Simulation summary

RhSn2 in Fm-3m, +2% biaxial strain in the (001) plane, other dimensions held | rev-vdW-DF2 | average DOS within approximately ±0.2 eV of the Fermi level 0.468 states/eV per atom | ⟨v_F⟩ 7.244 10⁵ m/s | energy relative to the unstrained structure 10.94 meV per atom | average in-plane stress (tensile positive) 3.628 GPa